First-principles data

HSE06 predicts that SnSiGe2(10-10) in P-3m1, #164 (H-passivated thin film, t = 14.3 Å) has a calculated band gap of 0.7 eV.

PBEsol predicts that Y6AlTe2 in P-62m, #189 has an incompressibility of 59 GPa.

PBEsol+DMFT predicts that Ta substituting for W (next to 6 S) in W3VS7Te in P1 (1 in 6) has a long-time d-shell moment in the paramagnet (maximum over sites) of 0.409 μ_B and a max. d-shell μ_inst of 1.830 μ_B.

SCAN0 predicts that HfZr2SSe5 in P3m1, #156 has a calculated widest DOS gap near the Fermi level E_F of 1.987 eV and a calculated ε(lowest unoccupied) − ε(highest occupied) of 1.987 eV.

HSE06 predicts that La3Ag2NiGaSn2 in Amm2, #38 has a near-Fermi-level density of states (DOS, window half-width ≈ 0.4 eV) of 0.471 states/eV per atom and an enthalpy of mixing ΔH_mix from the P-62m end members La3Ag2NiSn3 and La3Ag2NiGa3 of -4.926 meV per atom.

r2SCAN+SOC predicts that the (111) surface of In3Sn in Pm-3m (13.6 Å film) has a surface formation energy of 0.4 J/m².

r2SCAN+rVV10 predicts that Br substituting for S in 1T-NbS2 in P-3m1 (1 in 18) (remark: doubtful: it includes the strain energy of another functional's geometry) has a substitution energy E_sub of -0.6 eV.

PBEsol predicts that GaO(010) in Immm, #71 (6.0 Å thick film) has a valence band maximum below the vacuum level of 5.4 eV.

r2SCAN+D3(BJ) predicts that Al replacing Pt in L12 Pt3Sn (substitution level 1/24) has a near-Fermi-level density of states (DOS, window half-width ≈ 0.4 eV) of 0.339 states/eV per atom.

HSE06 gives a neutral Ti antisite on the Be site in CsCl-type BeTi (64-atom supercell) a calculated ε(lowest unoccupied) − ε(highest occupied) of 0.000 eV and a largest local magnetic moment (spin contribution) of 1.450 μ_B.

HSE06 predicts that Nb5MoN6 in P-31m, #162 has a calculated band gap of 0.0 eV.

optPBE-vdW predicts that Ta2MoWS8 in Pmm2 has a near-Fermi-level density of states (DOS, window half-width ≈ 0.4 eV) of 0.478 states/eV per atom and an enthalpy of mixing ΔH_mix from the Pmma end members TaMoS4 and TaWS4 of -0.049 meV per atom.

r2SCAN gives CaCuO2 in P4/mmm, #123 a near-Fermi-level density of states (DOS, window half-width ≈ 0.4 eV) of 0.177 states/eV per atom.

LDA predicts that Si replacing In (site 5 of 5) in In5GaAs3Sb3 in Pmm2, #25 (substitution level 1/10) (remark: doubtful: it includes the strain energy of another functional's geometry) has a substitution energy E_sub of 1.0 eV.

SOGGA predicts that AlTiSiN(10-10) in P6_3mc, #186 (4.9 Å thick film) (remark: doubtful: it includes the strain energy of another functional's geometry) has a surface formation energy of 1.6 J/m².

vdW-DF2 predicts that Li replacing Ag in La5Ag2Sb in I4/mcm, #140 (substitution level 1/8) has a near-Fermi-level density of states (DOS, window half-width ≈ 0.4 eV) of 1.383 states/eV per atom.

MS-PBEl gives W substituting for Sc (next to 2 As and 3 S) in Sc8As4S3 in C2/m (1 in 16) a near-Fermi-level density of states (DOS, window half-width ≈ 0.4 eV) of 0.407 states/eV per atom.

r2SCAN predicts that Si7Ge2Sn5 in P1, #1 has a length of lattice vector a of 4.159 Å, a b-axis length of 4.161 Å and a c-axis lattice parameter of 23.93 Å.

WC gives Tl4PbTe3 in I4/mcm a calculated ε(lowest unoccupied) − ε(highest occupied) of 0.062 eV.

MS0 predicts that Bi replacing Se (site 2 of 4) in a sheet of WMo2Se4Te2 (substitution level 1/12) has a calculated widest DOS gap near the Fermi level E_F of 1.021 eV and a calculated ε(lowest unoccupied) − ε(highest occupied) of 0.149 eV.

r2SCAN+rVV10 gives a neutral Ta vacancy in TaWS2Se2 in P3m1 (24-atom cell, from the pure elements) (remark: doubtful: it includes the strain energy of another functional's geometry) a defect formation energy of 4.3 eV.

r2SCAN+rVV10 gives RhNi4Cu4(110) in I4/mmm, #139 (10.7 Å thick film) a calculated band gap of 0.0 eV.

rVV10 predicts that C replacing S (site 3 of 4) in 6R-TaS2 in R3m, #160 (substitution level 1/16) has a substitution energy E_sub of 3.2 eV.

HSE06 gives a neutral Ge-site vacancy in clinopyroxene NaInGe2O6 (relative to the pure elements, supercell of 40 atoms) a defect formation energy of 9.5 eV.